Simulation summary

Crystal	Space group	System	Theory	Remark	Result	measured
InGaSnO5	P2/m	-	r2SCAN	-	density 6.20 g/cm³; energy above competing phases 15 meV/atom; cohesive energy 4.76 eV/atom	-
Si2CN4	Pba2	-	r2SCAN+rVV10	-	volume 13 Å³/atom	-
Al3Au4	I4/mmm	-	r2SCAN	-	volume 16 Å³/atom	-
NbTaO4	I4_1	-	r2SCAN	-	volume 12 Å³/atom	-
FeLi4Si2O7	Cc	-	r2SCAN+U	-	shear modulus 45 GPa; Young's modulus 115 GPa	-
SnSr2	Pnma	-	G₀W₀@r2SCAN	-	complexity factor of the holes by G0W0 2.1; hole mass by G0W0, in the lightest direction 0.18 mₑ; hole mass by G0W0, in the heaviest direction 1.87 mₑ; assured complexity factor of the holes by G0W0 2.1; assured density-of-states mass of the holes by G0W0 0.73 mₑ	-
Bi3O3S	R-3	(11-23)-oriented surface	r2SCAN	perhaps lowered by a distortion	surface energy 0.3 J/m2	-
AlNb3	P6_3/mmc	-	r2SCAN	-	calculated band gap 0.0 eV	AlNb3 (phase not stated): band gap = 0 eV (a metal, no gap)
La6TcCo	P21/m	-	r2SCAN+rVV10	-	volume 30 Å³/atom	-
SnSe2O6	P2_1/c	-	r2SCAN	-	calculated band gap 4.3 eV	-
NbHfTe4	P-3m1	-	optB86b-vdW	-	formation energy -0.6 eV/atom	-
SnLa3N	Pm-3m	(211)-oriented surface	r2SCAN	-	work function 2.4 eV	-